DFT results

| Formula | System | Method | Si-Ge internuclear distance across the new bond in the optimized product structure [Å] | H-Ge internuclear distance across the new bond in the optimized product structure [Å] |
|---|---|---|---|---|
| clean Si(001)-2×1 | reaction SiH2Cl2(g) → SiHCl2* + H* (dissociative adsorption) at the two atoms of one dimer (bare Ge and bare Ge), 2.36 nm² cell | r2SCAN+rVV10 | 2.36 | 1.53 |